[BEEF-vdW on rev-vdW-DF2 geometries] bare α-Al2O3(0001), ordered monolayer of the phosphonic acid C2H7O3P (R-PO(OH)2 → RPO3H* + H*, R = ethyl, H* on a surface anion), 2.56 molecules per nm², 1 per cell (remark: this kind of calculation missed its lab check; such changes were mostly too negative; protons moved, so the layer isn't quite the equation's product; includes a rearrangement of the surface): change in work function on coating (the step in the vacuum level, with no band bending) = -0.37 eV
[rev-vdW-DF2] (100) face of bare copper, ordered monolayer of the phosphonic acid C18H39O3P (R-PO(OH)2 → RPO3H* + ½ H2, R = octadecyl), 4.51 molecules per nm², 2 per cell (remark: this kind of calculation missed its lab check; such changes were mostly too negative): change in work function on coating = -0.85 eV